DFT results

Compound; Symmetry; Case; Theory; Remark; ⁶⁷Zn HFC tensor eigenvalue of least magnitude [MHz]; Principal component of A(⁶⁷Zn) with the second-largest absolute value [MHz]; Largest-magnitude principal value of the ⁶⁷Zn hyperfine tensor [MHz]
zincite (zinc oxide); -; vacancy–nitrogen defect pair (V_Zn–N_O), charge 0, spin 1/2, about C1 symmetry, nucleus: Zn with 3 O at 1.96 to 1.99 Å and 1 N at 1.99 Å, 1.99 Å from the atom with the most spin; DFT-HSE06; "this charge is never the stable one; the isotropic part lacks core polarization"; -9.11; -15.6; -16.8
monoclinic IGZO (InGaZnO4); P2/m; vacancy–nitrogen defect pair (V_O–N_O), Ga and Zn ordered in rows, charge 0, spin 1/2, on the O site with 2 Ga and 2 Zn at a mean 1.99 Å and the O site with 2 Ga and 2 Zn at a mean 2.03 Å, about C1 symmetry, nucleus: Zn with 4 O at 1.96 to 2.17 Å, 3.32 Å from the atom with the most spin; DFT-HSE06; "this charge is never the stable one; the isotropic part lacks core polarization"; 82.0; 84.4; 96.5